[PBEsol] δ′-dititanium nitride, dilute Cu impurity: Cu solution enthalpy = 2.87 eV, Cu solution enthalpy at saturation = 2.96 eV, Cu solute misfit volume ΔV = -1.8 Å^3, ΔH_sol(saturation) − ΔH_sol(elemental reference) = 0.09 eV
[r²SCAN] Ti9N7 (space group C2/m), dilute Cu solute: Cu solution enthalpy = 3.03 eV, Cu solution enthalpy at saturation = 3.05 eV, Cu solute misfit volume ΔV = -0.5 Å^3
[r²SCAN] trigonal Re2B3 (space group P-3m1), dilute Cu impurity: Cu solution enthalpy = 2.36 eV, Cu solution enthalpy at saturation = 2.36 eV, Cu solute misfit volume ΔV = -1.7 Å^3, ΔH_sol(saturation) − ΔH_sol(elemental reference) = 0.00 eV
[r²SCAN] Ti3N2 (space group Immm), dilute Cu solute: Cu solution enthalpy = 2.83 eV, Cu solution enthalpy at saturation = 2.86 eV, Cu solute misfit volume ΔV = -0.3 Å^3, ΔH_sol(saturation) − ΔH_sol(elemental reference) = 0.02 eV
[r²SCAN] ZrGe2 (space group Fddd), dilute Cu solute: Cu solution enthalpy = 1.25 eV, Cu solution enthalpy at saturation = 1.70 eV, Cu solute misfit volume ΔV = 0.3 Å^3, ΔH_sol(saturation) − ΔH_sol(elemental reference) = 0.45 eV
[r²SCAN] MnFeCo4AlSi (space group P4/mmm), dilute Cu solute: Cu solution enthalpy = 0.28 eV, Cu solution enthalpy at saturation = 0.38 eV, Cu solute misfit volume ΔV = 5.1 Å^3, ΔH_sol(saturation) − ΔH_sol(elemental reference) = 0.10 eV
[r²SCAN] rhombohedral MgScTi2CN3 (space group R3m), dilute Cu impurity: Cu solution enthalpy = 2.19 eV, Cu solution enthalpy at saturation = 2.30 eV, Cu solute misfit volume ΔV = 9.0 Å^3, ΔH_sol(saturation) − ΔH_sol(elemental reference) = 0.11 eV
[r²SCAN] rhombohedral MgTi4C2N3 (space group R-3m), dilute Cu impurity: Cu solution enthalpy = 3.44 eV, Cu solution enthalpy at saturation = 3.55 eV, Cu solute misfit volume ΔV = 1.7 Å^3, ΔH_sol(saturation) − ΔH_sol(elemental reference) = 0.11 eV
[r²SCAN] orthorhombic Hf2AgN (space group Cmcm), dilute Cu impurity: Cu solution enthalpy = -0.01 eV, Cu solution enthalpy at saturation = 0.38 eV, Cu solute misfit volume ΔV = -4.2 Å^3, ΔH_sol(saturation) − ΔH_sol(elemental reference) = 0.39 eV
[r²SCAN] orthorhombic Nb2MoCN2 (space group Amm2), dilute Cu impurity: Cu solution enthalpy = 2.24 eV, Cu solution enthalpy at saturation = 2.24 eV, Cu solute misfit volume ΔV = -0.4 Å^3, ΔH_sol(saturation) − ΔH_sol(elemental reference) = 0.00 eV
[r²SCAN] orthorhombic Ta5B6 (space group Cmmm), dilute Cu impurity: Cu solution enthalpy = 1.47 eV, Cu solution enthalpy at saturation = 1.47 eV, Cu solute misfit volume ΔV = 7.5 Å^3, ΔH_sol(saturation) − ΔH_sol(elemental reference) = 0.00 eV
[PBEsol] rhombohedral Ti8C3N4 (space group R-3m), dilute Cu impurity: Cu solution enthalpy = 3.13 eV, Cu solution enthalpy at saturation = 3.13 eV, Cu solute misfit volume ΔV = 9.2 Å^3, ΔH_sol(saturation) − ΔH_sol(elemental reference) = 0.00 eV